Simulation summary

Bi2Rb3Sc (Ibam) by r2SCAN shifted to the HSE06 gap + SOC => zero-frequency electronic refractive index 2.68, clamped-ion dielectric permittivity ε(∞) 7.17, optical constant n at 589 nm 2.88, optical birefringence (λ → ∞) 0.247, double refraction for 589 nm light 0.359, direct absorption edge (α = 1 μm⁻¹) 1.29 eV
Ca3Fe2N4 (Imm2) by r2SCAN shifted to the HSE06 gap => zero-frequency electronic refractive index 2.51, clamped-ion dielectric permittivity ε(∞) 6.30, optical constant n at 589 nm 2.89, optical birefringence (λ → ∞) 0.694, double refraction for 589 nm light 0.909, direct absorption edge (α = 1 μm⁻¹) 2.22 eV
AgCl6Li2Pu (R3) by r2SCAN shifted to the HSE06 gap => zero-frequency electronic refractive index 1.74, clamped-ion dielectric permittivity ε(∞) 3.03, optical constant n at 589 nm 1.76, optical birefringence (λ → ∞) 0.018, double refraction for 589 nm light 0.019, Abbe number 47
CaGdCuSe2S (Cmcm) by r2SCAN shifted to the HSE06 gap => zero-frequency electronic refractive index 2.62, clamped-ion dielectric permittivity ε(∞) 6.86, optical constant n at 589 nm 2.86, optical birefringence (λ → ∞) 0.056, double refraction for 589 nm light 0.061, direct absorption edge (α = 1 μm⁻¹) 2.40 eV
chalcopyrite BCuS2 by r2SCAN shifted to the HSE06 gap => zero-frequency electronic refractive index 2.68, clamped-ion dielectric permittivity ε(∞) 7.17, optical constant n at 589 nm 2.82, optical birefringence (λ → ∞) 0.035, double refraction for 589 nm light 0.038, Abbe number 15
Na2Fe3Cl8 (R-3) by r2SCAN+U shifted to the HSE06 gap => zero-frequency electronic refractive index 1.75, clamped-ion dielectric permittivity ε(∞) 3.05, optical constant n at 589 nm 1.78, optical birefringence (λ → ∞) 0.023, double refraction for 589 nm light 0.026, Abbe number 35
Na2Ni5O10 (P-1) by r2SCAN+U shifted to the HSE06 gap => zero-frequency electronic refractive index 2.59, clamped-ion dielectric permittivity ε(∞) 6.69, optical constant n at 589 nm 3.41, optical birefringence (λ → ∞) 0.688, double refraction for 589 nm light 1.814, direct absorption edge (α = 1 μm⁻¹) 1.99 eV
CaHfN2 (R-3m) by r2SCAN shifted to the HSE06 gap => zero-frequency electronic refractive index 2.71, clamped-ion dielectric permittivity ε(∞) 7.33, optical constant n at 589 nm 3.08, optical birefringence (λ → ∞) 0.139, double refraction for 589 nm light 0.158, direct absorption edge (α = 1 μm⁻¹) 2.33 eV
lithium tantalate (P213) by r2SCAN shifted to the HSE06 gap => zero-frequency electronic refractive index 2.08, clamped-ion dielectric permittivity ε(∞) 4.33, optical constant n at 589 nm 2.13, Abbe number 30, direct absorption edge (α = 1 μm⁻¹) 5.31 eV, calculated excess of the optical onset over the energy gap 0.14 eV; vs experimental value: LiTaO3 (R3c): refractive index = 2.175 (single crystal, at 589 nm), electronic permittivity = 4.527 (single crystal, along c, 300 K, polarized infrared reflectivity)
BaLu2O10Si3 (P21/m) by r2SCAN shifted to the HSE06 gap => zero-frequency electronic refractive index 1.73, clamped-ion dielectric permittivity ε(∞) 3.00, optical constant n at 589 nm 1.75, optical birefringence (λ → ∞) 0.020, double refraction for 589 nm light 0.022, Abbe number 66
Ba3O12U4 (C2/m) by r2SCAN+U shifted to the HSE06 gap => zero-frequency electronic refractive index 2.06, clamped-ion dielectric permittivity ε(∞) 4.25, optical constant n at 589 nm 2.20, optical birefringence (λ → ∞) 0.070, double refraction for 589 nm light 0.206, direct absorption edge (α = 1 μm⁻¹) 2.34 eV
K2PmSe4Tb (P2/m) by r2SCAN+rVV10 shifted to the HSE06 gap => zero-frequency electronic refractive index 2.30, clamped-ion dielectric permittivity ε(∞) 5.27, optical constant n at 589 nm 2.45, optical birefringence (λ → ∞) 0.135, double refraction for 589 nm light 0.189, direct absorption edge (α = 1 μm⁻¹) 3.30 eV
K3ErTm2Se6 (C2/m) by r2SCAN+rVV10 shifted to the HSE06 gap => zero-frequency electronic refractive index 2.27, clamped-ion dielectric permittivity ε(∞) 5.15, optical constant n at 589 nm 2.40, optical birefringence (λ → ∞) 0.116, double refraction for 589 nm light 0.158, Abbe number 12
LiNaS2Zn (P3m1) by r2SCAN shifted to the HSE06 gap => zero-frequency electronic refractive index 2.10, clamped-ion dielectric permittivity ε(∞) 4.40, optical constant n at 589 nm 2.18, optical birefringence (λ → ∞) 0.005, double refraction for 589 nm light 0.001, Abbe number 18
AuNdSrTe3 (Cmcm) by r2SCAN+rVV10 shifted to the HSE06 gap => zero-frequency electronic refractive index 3.04, clamped-ion dielectric permittivity ε(∞) 9.22, optical constant n at 589 nm 3.56, optical birefringence (λ → ∞) 0.015, double refraction for 589 nm light 0.077, direct absorption edge (α = 1 μm⁻¹) 1.51 eV
C18H15Cl6NO5 (P1) by r2SCAN+rVV10 shifted to the HSE06 gap => zero-frequency electronic refractive index 1.77, clamped-ion dielectric permittivity ε(∞) 3.12, optical constant n at 589 nm 1.81, optical birefringence (λ → ∞) 0.332, double refraction for 589 nm light 0.381, Abbe number 24
BiP2RbS6 (P21) by r2SCAN+rVV10 shifted to the HSE06 gap => zero-frequency electronic refractive index 2.49, clamped-ion dielectric permittivity ε(∞) 6.20, optical constant n at 589 nm 2.67, optical birefringence (λ → ∞) 0.056, double refraction for 589 nm light 0.062, Abbe number 11
Cl5K2Pu (Pnma) by r2SCAN+rVV10 shifted to the HSE06 gap => zero-frequency electronic refractive index 1.69, clamped-ion dielectric permittivity ε(∞) 2.87, optical constant n at 589 nm 1.72, optical birefringence (λ → ∞) 0.015, double refraction for 589 nm light 0.021, Abbe number 44
bismuth trifluoride (P63/mmc) by r2SCAN shifted to the HSE06 gap => zero-frequency electronic refractive index 1.88, clamped-ion dielectric permittivity ε(∞) 3.54, optical constant n at 589 nm 1.91, optical birefringence (λ → ∞) 0.025, double refraction for 589 nm light 0.028, Abbe number 41; vs experimental value: BiF3 (phase not stated): refractive index = 1.74 (at 589 nm)
F2O4PPa (Pmmn) by r2SCAN+rVV10 shifted to the HSE06 gap => zero-frequency electronic refractive index 1.61, clamped-ion dielectric permittivity ε(∞) 2.58, optical constant n at 589 nm 1.63, optical birefringence (λ → ∞) 0.012, double refraction for 589 nm light 0.015, Abbe number 42
YZnInTe3 (Pnma) by r2SCAN+rVV10 shifted to the HSE06 gap => zero-frequency electronic refractive index 3.17, clamped-ion dielectric permittivity ε(∞) 10.0, optical constant n at 589 nm 3.82, optical birefringence (λ → ∞) 0.075, double refraction for 589 nm light 0.230, direct absorption edge (α = 1 μm⁻¹) 1.88 eV
CaF5Sb (Cc) by r2SCAN shifted to the HSE06 gap => zero-frequency electronic refractive index 1.56, clamped-ion dielectric permittivity ε(∞) 2.42, optical constant n at 589 nm 1.57, optical birefringence (λ → ∞) 0.058, double refraction for 589 nm light 0.064, Abbe number 43
CoO2Rb (I-42d) by r2SCAN+U shifted to the HSE06 gap => zero-frequency electronic refractive index 1.99, clamped-ion dielectric permittivity ε(∞) 3.96, optical constant n at 589 nm 2.11, optical birefringence (λ → ∞) 0.067, double refraction for 589 nm light 0.056, Abbe number 8.7
O3SnTl2 (Pnma) by r2SCAN shifted to the HSE06 gap => zero-frequency electronic refractive index 2.53, clamped-ion dielectric permittivity ε(∞) 6.42, optical constant n at 589 nm 3.00, optical birefringence (λ → ∞) 0.307, double refraction for 589 nm light 0.926, direct absorption edge (α = 1 μm⁻¹) 2.16 eV